With HSE06, we obtain for the C_{i} defect in 2H-molybdenum diselenide (remark: a lower state may be missing; this method missed its lab check) a charge-state transition level (0/1−) referenced to the VBM of 0.84 eV, a charge-state transition level (0/1−) under the CBM of 0.57 eV, a charge-state transition level (1−/2−) referenced to the VBM of 1.09 eV and a charge-state transition level (1−/2−) under the CBM of 0.33 eV. Calculations on BH3 adsorbed on Mo(110) precovered with 5.3 Cl per nm² (1.12 nm² cell) with rev-vdW-DF2 (remark: this method missed its lab check on clean surfaces) yield an E_ads (negative if bound) of -2.37 eV and a change in adsorption energy relative to the clean surface (positive = weaker binding) of 0.60 eV. With B2GP-PLYP-D3(BJ)//ωB97X-D3(BJ), we obtain for the gas-phase dissociative ionization e⁻ + HNiPr2 → NHiPr⁺ (rearranged) + iPr + 2 e⁻ (parent molecule: diisopropylamine) (remark: this method's mean absolute error is over its lab check's limit) a thermodynamic threshold energy at 0 K of 8.12 eV. With r2SCAN, we obtain for a freestanding 0.68 nm thick membrane with (110) surface orientation, made of iridium (Ir) [Fm-3m, #225] (thickness: 5 atomic layers, top-side adsorbate: ordered F at 9.5 atoms/nm², temperature: 300 K, transport direction: [1-10]) (remark: not checked against measurements; magnetic here, unlike the bulk, perhaps spuriously; functionals differ widely on its moments) a ballistic conductance per unit width at E − E_F = -0.2 eV of 12.8 G₀/nm, a ballistic conductance per unit width at E − E_F = -0.1 eV of 11.8 G₀/nm, a ballistic conductance per unit width at E − E_F = +0.1 eV of 11.5 G₀/nm and a ballistic conductance per unit width at E − E_F = +0.2 eV of 12.1 G₀/nm. Calculations on the reaction O-H* + Ru(tmm)(CO)3 → O-Ru(CO)3(tmm·H)* (Ru(tmm)(CO)3 = tricarbonyl(trimethylenemethane)ruthenium) at a full inhibitor layer of (3-aminopropyl)triethoxysilane (bound by APTES + H* → SiC7H18NO2* + C2H6O; 1.4 per nm²), less one molecule per cell, on amorphous SiO2 with 4.1 OH per nm² (1.45 nm² cell, gas at 10 Pa) with transition-state theory on HSE06-D3(BJ)//r2SCAN+rVV10 (remark: not checked against measurements; from a constrained structure, not a true saddle; one patch of a glass that a learned potential made; the slab has a lower form; with estimated vibrations) yield an Arrhenius activation energy E_a with the adsorbed state as initial state, T = 250 °C of 1.50 eV, a base-10 logarithm of the unimolecular rate constant from the adsorbed state in s⁻¹ at 250 °C of -2.5, a log10(k_rev/s⁻¹) at 250 °C of -0.7 and a lg(r_f / s⁻¹) per site, reverse reaction excluded, T = 250 °C of -8.5. Calculations on a vacancy of As beside a vacancy of As in free-standing monolayer arsenene (buckled honeycomb) with HSE06 (remark: such values missed their lab check) yield a charge-state transition level (1−/2−) referenced to the VBM of 2.83 eV, a charge-state transition level (1−/2−) under the CBM of -0.55 eV and a position of the -1/-2 defect transition level relative to E_vac of -3.03 eV. With scalar-relativistic ωB97M-V, we obtain for an isolated pair of neutral Nb and Lu atoms (lowest electronic state found, head-on collision, by centre-of-mass energy) (remark: not checked against measurements) a minimum approach distance at an energy of 1 eV of 1.921 angstrom, a minimum approach distance at an energy of 3 eV of 1.808 angstrom, a minimum approach distance at an energy of 10 eV of 1.619 angstrom, a minimum approach distance at an energy of 30 eV of 1.412 angstrom, a minimum approach distance at an energy of 100 eV of 1.156 angstrom and a minimum approach distance at an energy of 300 eV of 0.930 angstrom. Calculations on Zn_{Ga}–N_{O} in IGZO (InGaZnO4) [P2/m, #10] (Ga and Zn ordered in rows, charge +1, spin 1/2, on the O site with 2 Ga and 2 Zn at a mean 1.99 Å, about Cs symmetry, nucleus: In with 6 O at 2.11 to 2.21 Å, 2.97 Å from the atom with the most spin) with r2SCAN on HSE06 geometries (remark: this charge is never the stable one; the isotropic part lacks core polarization) yield an isotropic part of the ¹¹⁵In hyperfine interaction of -44.0 MHz and an anisotropic ¹¹⁵In hyperfine interaction constant b (A∥ = a + 2b) of -0.93 MHz. Calculations on [Al(HCO3)(OH)(H2O)4]+ in water (octahedral, singlet, ligand bound by 1 O, protonated at O; ligand, in any protonation state: carbonate) with B3LYP-D4/C-PCM with no outer waters yield an oxygen–hydrogen bond length for the most positive hydrogen of 0.972 angstrom, a ZPE of 377.2 kJ/mol and a co-ordination number of the aluminum centre of 6. With RPBE//rev-vdW-DF2, we obtain for the reaction RuCp2* + H* → Ru(Cp)* + CpH* on Al-terminated RuAl(100) (remark: the path may rise further; only an estimate, as no saddle converged) an activation energy relative to the separately adsorbed reactants of 2.20 eV. Calculations on gaseous MoCl4(OEt)⁻ (anion of: tetrachloro(ethoxo)molybdenum) with ωB97M-V//ωB97X-D3(BJ) yield a spin degeneracy of the electronic ground state of 3. Calculations on the reaction 1/2 O2(g) → O(surface) on initially clean Ge(100)-p(2×2) with buckled dimers after adsorption of 1.6 O atoms per nm² (1.28 nm² slab cell) with RPBE//r2SCAN+rVV10 (remark: r2SCAN+rVV10 missed its lab check on metals; a rebuilt layer, which a real surface needn't reach) yield an average reaction energy from zero to this coverage of -2.02 eV and a mean reaction energy between 0.8 nm⁻² and this coverage of -1.97 eV. Calculations on the removal of one surface atom as NH3(g) on AlN(10-10) slab, initially bare, with H surface coverage of 19.4 atoms per square nanometre (0.93 nm² slab cell) with rev-vdW-DF2//r2SCAN+rVV10 (remark: not checked against measurements; a rebuilt layer, which a real surface needn't reach; an upper bound) yield an E_removal (easiest site found, any ligands from the surface) of 0.82 eV. Calculations on an isolated pair of neutral P and S atoms (lowest electronic state found) with scalar-relativistic r2SCAN yield an E_HOMO at R = 1.5 Å of -3.66 eV, an E_HOMO at R = 1.6 Å of -3.98 eV and an E_HOMO at R = 1.8 Å of -4.61 eV. With PBEsol, we obtain for the B_{Si} defect in β-silicon nitride [P6_3/m, #176] (defect charge of -1) a d(B–N) to the closest N atom of 1.60 angstrom, a k_stretch(B–N) for the nearest N of 5.2 eV/Å², a separation of boron from its 2nd nearest neighbouring nitrogen atom of 1.62 angstrom, a bond-stretching force constant between boron and its 2nd closest nitrogen atom of 4.6 eV/Å², a B–N distance (3rd to 4th nearest N atoms) of 1.62 angstrom and a spring constant for stretching between boron and the 3rd to 4th closest nitrogen atoms of 4.2 eV/Å². Calculations on an In atom (neighbours O at 2.08, 2.11 and 2.14 Å; nearest metal In at 3.39 Å; 2.0 Å from the defect) with the most spin in its sphere at an O vacancy (charge +1; the missing O was bonded to 3 In; nearest metals In at 2.0 Å, In at 2.1 Å, In at 2.9 Å, In at 3.2 Å and In at 3.7 Å) in a-In-Zn-O (cation ratio In:Zn = 2:1) with LAK on r2SCAN geometries (remark: a learned potential made the glass; it may ionize in a larger cell; this form is never the stable one in HSE06) yield a s-channel spin population in the atom's projector augmented-wave sphere of 0.138 electrons, a p-orbital spin population in the atom's PAW sphere of 0.072 electrons and a d-projected spin population within the atomic PAW sphere of -0.004 electrons. With LAK on r2SCAN geometries, we obtain for an O atom (bonded to 3 In and 1 Ga; to 2 In and 1 Ga without the defect; 2.92 Å from the defect) at interstitial H (charge -1; as a hydroxyl; nearest metals In at 2.6 Å, In at 2.6 Å, In at 2.7 Å, Ga at 2.8 Å and In at 2.8 Å) in amorphous In-Ga-Zn oxide (In:Ga:Zn = 2:2:1) (remark: such values missed their lab check; a learned potential made the glass; it may ionize in a larger cell; metals trap two of the electrons, and in HSE06 such forms are almost never as stable as charge +1) a ¹⁷O quadrupolar coupling constant C_Q of -2.87 MHz. Calculations on the reaction CH3NHCH2CH2N(CH3)CH3* → CH3N(CH3)CH2CH2NCH3* + H* on Si-terminated CoSi2(111) with harmonic transition-state theory on optB88-vdW//rev-vdW-DF2 (remark: the same calculation in rev-vdW-DF2 missed its lab check on barriers) yield a log10(k_1/s⁻¹), forward step, T = 200 °C of 7.0, a log10(k_1/s⁻¹), forward step, T = 300 °C of 8.2, a log10(k_1/s⁻¹), forward step, T = 400 °C of 9.0, a log10 of the reverse rate constant in s⁻¹ at 300 °C, per site at unit coverages of 5.9 and a log10 of the reactive uptake coefficient per gas-surface collision at T = 300 °C of 0.0. Calculations on a Zn atom (bonded to 5 O at 2.00 to 2.14 Å) in amorphous In-Ga-Zn oxide (In:Ga:Zn = 5:1:6) (defect-free, quenched sample 4) with r2SCAN with semicore states (remark: such values missed their lab check; a learned potential made the glass) yield a zinc-67 quadrupolar coupling C_Q of -11.2 MHz. With r2SCAN+rVV10, we obtain for HfCl4 adsorbed on monolayer WSe2 (freestanding) (molecularly adsorbed at 0.66 per nm²) a nearest nonbonded approach of adsorbate Hf to surface Se of 3.93 angstrom and a largest change in Hf-Cl bond length on adsorption of 0.005 angstrom. With HSE06 on r2SCAN geometries, we obtain for an In atom (bonded to 6 O at 2.12 to 2.61 Å) in amorphous In-Ga oxide (In:Ga = 3:1) (defect-free, quenched sample 3) (remark: such values missed their lab check, which had only other elements; a learned potential made the glass) a ¹¹⁵In quadrupole coupling C_Q (eQV_zz/h) of 127 MHz. Calculations on a Si vacancy near the interface of pseudomorphic Si0.75Ge0.25 on Si(001) (3.4 Å into the Si0.75Ge0.25 from interface 1, at a site bonded to 4 Si, Fermi level at the VBM of Si0.75Ge0.25, against Si) with HISS (remark: one site in one model; a nearby site is lower; a lower state of another sort isn't counted; not checked against measurements) yield a formation energy for a defect charge of 0 of 4.51 eV and a formation energy for a defect charge of -1 of 5.31 eV. Calculations on H_{i}–Sn_{Si} in diamond cubic silicon (N↑ − N↓ equivalent to 1 μB at q = 0 and 0 μB at q = -1) with HSE06 (remark: one charge is never the lowest (negative U)) yield a mass-weighted displacement ΔQ between charge states 0 and -1 of 1.63 amu^½ Å and a maximum atomic displacement between charge states 0 and -1 of 0.12 angstrom. Calculations on the reaction of [Si(C2H4NO2)(OH)5]²⁻ with C2H5NO2 in water to give [Si(C2H4NO2)2(OH)4]²⁻ and H2O (ligand, in any protonation state: glycinate) with r2SCAN-D4/SMD//B3LYP-D4 with 12 explicit outer waters (remark: not checked against measurements, and ωB97M-V/SMD's mean absolute error on binding constants is 1.8 log units) yield a base-10 logarithm of the equilibrium constant at 25 °C of -3.8.